Simulation summary

Crystal  Space group  Case  Method  Remark  Result
polar orthorhombic (Pca21) ZrO2 with Sc on 6.25% of the cation sites and Cl on 3.12% of the anion sites  -  stress-free, one quasi-random Zr30Sc2O62Cl2 cell  DFT (PBEsol)  not checked against measurements  unit-cell edge length a 5.281 Å; unit-cell edge b 5.075 Å; unit-cell edge c 5.093 Å
the aqueous half-reaction [TiOCl(H2O)4]⁺ + H⁺ + e⁻ ⇌ [TiCl(OH)(H2O)4]⁺  -  -  ωB97M-V/SMD//B3LYP-D4 with 12 explicit outer waters  the method's mean absolute error on like measurements is 0.19 V  standard half-cell reduction potential versus SHE 0.23 V
monoclinic ZrO2  P21/c, #14  Nb_Zr-V_O pair, charge -1, spin 1, on the O site with 4 Zr at a mean 2.21 Å, about C1 symmetry, nucleus: Nb with 6 O at 2.12 to 2.27 Å, part of the defect and with the most spin  r2SCAN on HSE06 geometries  -  net spin within the atom's Voronoi cell 1.392 electrons
Si0.5Ge0.5(100), dimers OH-terminated on Si and H-terminated on Ge, alternating sides along the row  -  band of the Si-O stretch of OH bonded to Si (mixed with the bend of OH bonded to Si; motion of the slab's own bonds; the higher in wavenumber of 2 such; one mode per cell) at the reacting site before the step O-H* + Hf(NMe2)4 → O-Hf(NMe2)3* + HNMe2, in-plane cell area of 1.2 nm²  DFT (PBEsol)  not checked against measurements; one random arrangement of the alloy  integrated IR absorption intensity per cell, polarised along the surface normal 0.0 km/mol
amorphous In-Ga-Zn oxide (In:Ga:Zn = 3:1:1)  -  O atom (bonded to 2 In and 1 Ga; 3.10 Å from the defect) at interstitial H (charge -1; as a hydroxyl; nearest metals Ga at 2.5 Å, In at 2.7 Å, Ga at 2.7 Å, In at 2.9 Å and Ga at 3.1 Å)  DFT (r2SCAN)  such values missed their lab check; a learned potential made the glass; it may ionize in a larger cell; metals trap two of the electrons, and in HSE06 such forms are almost never as stable as charge +1; includes a lasting rearrangement of the glass  ¹⁷O quadrupole coupling C_Q (eQV_zz/h) 3.99 MHz; asymmetry parameter η of the electric field gradient tensor 0.53
diamond (C)  -  Mg_C-V_C pair, total magnetization (μB): 0 for q = 0, 1 for q = -1, metastable minimum for q = -1  hybrid DFT (HSE06)  may be a broken-symmetry spin state; such energies were too low in their lab check  Eem for electron capture at q = 0 (vertical, if radiative) 2.78 eV; vertical defect-to-conduction-band transition energy, initial charge -1 3.06 eV; vertical emission energy for recombination of a valence band hole with the defect in charge state -1 2.23 eV; vertical hole photoionization energy of the defect in charge state 0 2.51 eV
post-reaction complex of the ligand exchange Hf(CH3O)4 + AlCl3 → Hf(CH3O)3Cl + Al(CH3O)Cl2 in the gas phase  -  spin singlet  ωB97X-D3(BJ)  -  Al–O distance (bond formed in the reaction) 1.78 Å; Mayer bond order of the new Al–O bond made by the reaction 0.76
reaction Ru(chd)(CO)3* → Ru(CO)3* + chd* on Ru(10-15) precovered with 11.8 H per nm²  -  1.69 nm² cell, chd: 1,3-cyclohexadiene  rev-vdW-DF2  this method missed its lab check on clean surfaces' barriers; the clean surface was searched harder than the layer; DFT didn't follow the whole path; it binds differently on the clean surface; the clean surface's value is doubtful  difference in gas-referenced transition-state energy between the covered and clean surfaces (covered − clean) 2.14 eV
reaction Al(CH3)3(g) + 1/3 [CuCl]3(g) → Cu(s) + Al(CH3)2Cl(g) + CH3(g)  -  -  optB88-vdW//rev-vdW-DF2  this method missed its lab check, putting depositions too far uphill  electronic contribution to the reaction energy 0.34 eV; thermodynamic driving force as ΔG of reaction at 200 °C, each gas at 1 bar -0.14 eV; thermodynamic driving force as ΔG of reaction at 300 °C, each gas at 1 bar -0.23 eV; thermodynamic driving force as ΔG of reaction at 400 °C, each gas at 1 bar -0.31 eV
tetragonal (P42/nmc) HfO2:Nd with Nd at a cation-site fraction of 6.25% and compensating V_O at an O-site fraction of 1.56%  -  εxx = εyy = 0% referred to the polar phase's (001) plane, this phase's own lowest-energy orientation, one SQS realization, Hf30Nd2O63  DFT (r2SCAN)  not checked against measurements; the tetragonal cell is distorted, and is tetragonal only on average  shortest edge length of the pseudo-cubic unit cell 5.054 Å; second-longest pseudocubic lattice parameter 5.119 Å; longest pseudocubic lattice parameter 5.275 Å
ZnInGaO4  R3m, #160  Be_Zn  DD-RSH-CAM  a charge may not be stable; the host's gap may be too wide  (4+/3+) transition level above the valence band 0.10 eV
reaction (Cp)* → CHCHCHCHCH* on Co/Si-terminated CoSi2(110)  -  -  RPBE//rev-vdW-DF2  -  intrinsic activation energy of the surface step, from the adsorbed reactant 0.84 eV